Within DFT (PBEsol), ScIrCu6 in Fm-3m is found to have a bulk modulus of 170 GPa. tetragonal Ga2 Po1 S4 in No. 87 (+2.4% (001) biaxial strain) was studied in r²SCAN+rVV10, where its energy relative to the unstrained cell equals 3.800 meV/atom and its mean in-plane stress, positive in tension equals 1.000 GPa.